Crystal	Symmetry	Method	Remark	Top optical phonon [cm-1]
Y3Ga5ZrO14	P321	r2SCAN	has imaginary modes; without LO-TO splitting	753
Na4CuAuAs2	C2/m	r2SCAN	without LO-TO splitting	274
monazite-type cerium(III) arsenate	-	r2SCAN+U	without LO-TO splitting	866
SrGa2GeO6	C2/c	r2SCAN	has imaginary modes; without LO-TO splitting	902